Computed values

Compound & System & Method & Remark & Result \\
\hline
reaction Ru(cymene)* → Ru(cyclo[C(C(CH3)2)CHCHC(CH3)CHCH])* + H* on Ru(0001) & cymene: p-cymene & optB88-vdW//rev-vdW-DF2 & the same calculation in rev-vdW-DF2 missed its lab check & activation barrier from the adsorbed reactant 1.03 eV \\
reaction Mo((CH3)3CN)2(N(CH3)2)2* → Mo(CH3C(CH2)(CH3)N)((CH3)3CN)(N(CH3)2)2* + H* on Mo(110) precovered with 9.1 O per nm² & 1.75 nm² surface supercell & optB88-vdW//rev-vdW-DF2 & the same calculation in rev-vdW-DF2 missed its lab check on clean surfaces' barriers; the layer rearranges into a higher form than its reference, and a lower one may exist & activation barrier from the adsorbed reactant 1.37 eV \\
the reaction HCOOH* → HCOO* + H* on Rh(111) precovered with 4.0 C per nm² & 1.01 nm² cell & optB88-vdW//rev-vdW-DF2 & the same calculation in rev-vdW-DF2 missed its lab check on clean surfaces' barriers & activation barrier from the adsorbed reactant 0.68 eV; reverse activation barrier from the separately adsorbed products 0.89 eV \\